Calculated properties

With HSE06 on r²SCAN geometries, we obtain for a Ga atom (bonded to 4 O; 3.88 Å from the defect) at an O vacancy (charge +2; the missing O was bonded to 1 In and 2 Zn; nearest metals Zn at 1.9 Å, Zn at 2.3 Å, In at 2.4 Å, Zn at 3.3 Å and In at 3.3 Å) in amorphous InGaZnO4 (cooled at 270 K/ps) (remark: such values missed their lab check; a learned potential made the glass) a C_Q (e²qQ/h) of ⁷¹Ga of 20.7 MHz.